Simulation summary

Q: What does LDA give for VW3N4 [No. 38] (in the TaW3N4 lattice)?
A: The density of states within about 0.2 eV of the Fermi level is 0.538 states/eV per atom.

Q: What does HISS give for Ti3Mo2 [R-3m] (+2% biaxial strain in the (0001) plane, other dimensions held)?
A: The density of states within about 0.2 eV of the Fermi level is 0.579 states/eV per atom, the energy relative to the unstrained cell is 17.22 meV/atom and the mean in-plane stress, positive in tension is 7.992 GPa.

Task: estimate the GGA-PBEsol result for HfMoGe4 [No. 12].
Answer: density of states within about 0.2 eV of the Fermi level 0.302 states/eV per atom

Q: What does LDA give for HfZrSe2Te2 [No. 164] ((0001)-plane biaxial strain: +1%)?
A: The density of states within about 0.2 eV of the Fermi level is 0.250 states/eV per atom.

Q: What does HSE give for AlZr6Sn [No. 187]?
A: The density of states within about 0.2 eV of the Fermi level is 0.450 states/eV per atom.

Q: What does LDA give for Sc2SbSe [No. 123] (in the Sc2AsSe lattice)?
A: The density of states within about 0.2 eV of the Fermi level is 0.376 states/eV per atom and the mean Fermi velocity is 6.307 10⁵ m/s.

Q: What does r²SCAN give for ScRhCuAu [No. 47]?
A: The density of states within about 0.2 eV of the Fermi level is 0.134 states/eV per atom, the Drude plasma energy (mean over directions) is 3.240 eV and the resistivity times mean free path, ρλ (mean over directions) is 34.56 10⁻¹⁶ Ω m².

Q: What does rVV10 give for CdPdAu6 [No. 139] (remark: doubtful)?
A: The density of states within about 0.2 eV of the Fermi level is 0.331 states/eV per atom.

Task: estimate the HISS result for AuAl [Pnma] (remark: doubtful: it relaxed to a cell whose proportions differ from the given one's by over 8%).
Answer: density of states within about 0.2 eV of the Fermi level 0.189 states/eV per atom

Task: estimate the LDA result for half-Heusler TiNiSb.
Answer: density of states within about 0.2 eV of the Fermi level 1.159 states/eV per atom and mean Fermi velocity 2.453 10⁵ m/s

Task: estimate the vdW-DF-cx result for YMn2Ga2C [No. 123].
Answer: density of states within about 0.2 eV of the Fermi level 0.566 states/eV per atom, spin polarisation near the Fermi level -19.89 % and largest spin moment on one atom 0.926 μB

Q: What does HSE give for ScZrGa [No. 107] (in the ScZrAl lattice)?
A: The density of states within about 0.2 eV of the Fermi level is 0.515 states/eV per atom and the mean Fermi velocity is 4.433 10⁵ m/s.